Simulation summary

## triclinic VTiLiC14S4 [P1]
r2SCAN meta-GGA results
E_form: -0.44 eV atom⁻¹

## monoclinic Ir3WSi4 [C2/m]
r2SCAN meta-GGA results
E_form: -0.58 eV atom⁻¹

## Ru2IrO7 [Cc]
r2SCAN+rVV10 results
E_form: -1.02 eV atom⁻¹

## tetragonal Cu2NaSe2 [I4/mmm]
r2SCAN+rVV10 results
E_form: -0.54 eV atom⁻¹

## triclinic Ru2Ti [P-1]
r2SCAN meta-GGA results
E_form: -0.51 eV atom⁻¹

## monoclinic Mn3Li8Ge4O15 [Cm]
r2SCAN+U results
E_form: -2.14 eV atom⁻¹

## Cr2Se2IBr [Pmm2]
r2SCAN+rVV10 results
E_form: -0.84 eV atom⁻¹

## Cu5NiAl6Se12 [Pmm2]
r2SCAN meta-GGA results
E_form: -0.72 eV atom⁻¹

## monoclinic Mo2YN3 [C2/m]
r2SCAN meta-GGA results
E_form: -1.00 eV atom⁻¹

## trigonal Sn2AuNb [P31]
r2SCAN meta-GGA results
E_form: -0.14 eV atom⁻¹

## orthorhombic Bi2Be3P4 [P21212]
r2SCAN+rVV10 results
E_form: -0.20 eV atom⁻¹

## triclinic RuBi2O7 [P-1]
r2SCAN+rVV10 results
E_form: -1.09 eV atom⁻¹

## monoclinic HfNa2SiO5 [P21/c], non-spin-polarized
r2SCAN meta-GGA results
E_form: -2.93 eV atom⁻¹

## rhombohedral FeNi2SbO6 [R3]
r2SCAN+U results
E_form: -1.51 eV atom⁻¹

## monoclinic CoZnSr2O4 [P21/m]
r2SCAN+U results
E_form: -2.27 eV atom⁻¹

## tetragonal NbScOSe3 [P42/mmc]
r2SCAN+rVV10 results
E_form: -1.63 eV atom⁻¹